Si-doped wurtzite Al$_{0.75}$Sc$_{0.25}$N with Si on 6.25% of cation sites and charge-compensating vacancies on 2.08% of cation sites, cell relaxed to zero stress, single Al$_{32}$Sc$_{12}$Si$_{3}$N$_{48}$ SQS, lowest-energy polarization inversion path found with no imposed uniformity, 48 f.u. / r2SCAN+rVV10 (remark: not checked against measurements) / switching barrier 67.9 meV per formula unit
primitive tetragonal Rh$_{4}$YB$_{4}$, after r2SCAN structural relaxation / LAK / product ρλ of resistivity and mean free path (constant mean free path, along a) 12.8 ×10⁻¹⁶ Ω m² / product ρλ of resistivity and mean free path (constant mean free path, along c) 15.8 ×10⁻¹⁶ Ω m² / product ρλ of resistivity and mean free path (constant mean free path, from the conductivity's mean over directions) 13.6 ×10⁻¹⁶ Ω m²
amorphous SiO$_{2}$ with 4.1 OH/nm², reaction [C5H9O2]* + HfCl4 → Cl* + [C5H9O2]HfCl3 at a full inhibitor layer of pivalic acid (bound by tBuCOOH + OH* → C5H9O2* + H2O; 2.8 per nm²), 1.45 nm² supercell, gas pressure 10 Pa / transition-state theory on optB88-vdW//r2SCAN+rVV10 (remark: not checked against measurements; a higher saddle may lie on the way; one patch of a glass that a learned potential made; the slab has a lower form; with estimated vibrations) / log10 of the rate constant of the reaction from the adsorbed state in s⁻¹ (250 °C) 2.1
CH$_{3}$ adlayer on the Si-terminated IrSi(011) surface (axes b < a < c), periodic surface cell of 1.57 square nanometres / r2SCAN+rVV10//rev-vdW-DF2 (remark: not checked against measurements) / mean adsorption energy per adsorbate (negative if bound) (0.6 per nm²) -2.71 eV / mean adsorption energy per adsorbate (negative if bound) (2.5 per nm²) -2.71 eV / mean adsorption energy per adsorbate (negative if bound) (5.1 per nm²) -2.64 eV / mean adsorption energy per adsorbate (negative if bound) (6.4 per nm²) -2.47 eV / mean adsorption energy per adsorbate (negative if bound) (7.6 per nm²) -2.34 eV / mean adsorption energy per adsorbate (negative if bound) (8.9 per nm²) -2.21 eV
the gas-phase dissociation GeCl3(NHMe)⁻ → GeCl2(NHMe)⁻ + Cl / ωB97M-V//ωB97X-D3(BJ) (remark: not checked against measurements) / dissociation energy at 0 K 2.17 eV
a free-standing (011) film of 8 cation layers cut from polar orthorhombic (Pca21) HfO2, polar axis c, with 3 NH3 taken up on each face per 37 Å² cell / r2SCAN+rVV10 (remark: not checked against measurements) / spacing between cation layers 7 and 8 (counted from the polarization's positive face) 1.683 Å
formation of CH$_{3}$SiH$_{2}$SiCl(CH$_{3}$)CH$_{3}$ from SiCl(CH$_{3}$)$_{3}$ and SiH$_{2}$ via gas-phase insertion / ωB97M-V//ωB97X-D3(BJ) / Eckart tunneling factor at the highest transition state (100 °C) 1.1 / Eckart tunneling factor at the highest transition state (200 °C) 1 / Eckart tunneling factor at the highest transition state (300 °C) 1 / Eckart tunneling factor at the highest transition state (400 °C) 1
low-density amorphous InGaZnO$_{4}$ (5.24 g/cm³), O atom (bonded to 1 In, 1 Ga and 1 Zn at 1.81 to 2.04 Å), defect-free quenched configuration #7 / r²SCAN (remark: such values missed their lab check; a learned potential made the glass) / quadrupole coupling C_Q of ¹⁷O 5.72 MHz / field-gradient asymmetry η 0.19